formula; symmetry; system; functional; remark; result
CsScC2S6; R-3; -; PET-OMat-S (machine-learned potential); -; minimum optical phonon frequency ω_min at the Γ point (imaginary modes negative) 19.79 cm-1
MgZrRhZn; F-43m; -; PBEsol; -; "elastic constant C44 60.17 GPa; Drude plasma energy ħω_p averaged over directions 4.511 eV; (ρλ)_avg over directions 10.65 10⁻¹⁶ Ω m²; VRH Poisson's ratio 0.347; longitudinal sound velocity vl (polycrystalline) 5.049 km s⁻¹; speed of sound (shear waves, polycrystal) 2.445 km s⁻¹"
Cd2Y6Ga3Si; I4mm; -; r²SCAN; -; near-Fermi-level density of states (DOS, window half-width ≈ 0.4 eV) 0.536 states/eV per atom
Ba2AgO2F; R-3m; -; LDA+U; doubtful; hole eff. mass (directional harmonic avg.) 2.598 m_0
InAg2PdCo; P3m1; biaxial ε∥ = +2.4%, (0001) plane; r2SCAN+rVV10; -; "near-Fermi-level density of states (DOS, window half-width ≈ 0.2 eV) 0.486 states/eV per atom; degree of spin polarisation around EF -27.80 %; highest spin magnetic moment among all atomic sites 2.109 Bohr magnetons; strain energy Es 10.77 meV/atom; average in-plane stress (σxx + σyy)/2 (tensile > 0) 3.916 GPa"
Ni2AlRu3; P3m1; -; r²SCAN; -; E_f -0.08 eV/atom
LiRbGeF6; P312; -; B3LYP+SOC; -; calculated Eg^dir 8.886 eV
Cu2BaGeS4; P3_121; -; r²SCAN; -; "minimum optical phonon frequency ω_min at the Γ point (imaginary modes negative) 48.51 cm-1; mean high-frequency relative permittivity 7.030; direction-averaged n(0) 2.651"